Q: What does r²SCAN give for CaMgSnO₄ (Imma)?
A: The calculated energy band gap is 3.2 eV.

Q: What does r²SCAN give for MgPd₁₄Sb (P4/mmm)?
A: The interband ε_2 at 0.5 eV is 116, the interband ε_2 at 0.75 eV is 67, the interband ε_2 at 1 eV is 48, the interband ε_2 at 1.25 eV is 36, the interband ε_2 at 1.5 eV is 27 and the interband ε_2 at 2 eV is 19.

Task: estimate the r²SCAN result for HfNiZn₂ (Cmcm).
Answer: elastic tensor component C11 187 GPa, elastic tensor component C12 114 GPa, elastic tensor component C13 136 GPa, elastic tensor component C22 220 GPa, elastic tensor component C23 104 GPa and elastic tensor component C33 159 GPa

Task: estimate the r²SCAN result for Ti₄AsSe₅ (C2/m).
Answer: E_f -1.2 eV/atom